According to DFT-r2SCAN, an O atom (bonded to 2 In, 1 Ga and 1 Zn; 3.26 Å from the defect) at an O vacancy holding one H (charge -1; as H on metal; the missing O was bonded to 1 In, 1 Ga and 1 Zn; nearest metals In at 1.6 Å, Ga at 1.7 Å, Zn at 2.5 Å, Zn at 2.7 Å and Ga at 3.7 Å) in am-InGaZnO4 (remark: such values missed their lab check; a learned potential made the glass; metals trap two of the electrons, and in HSE06 such forms are almost never as stable as charge +1) has a quadrupole coupling C_Q of ¹⁷O of 3.76 MHz and a field-gradient asymmetry η of 0.68.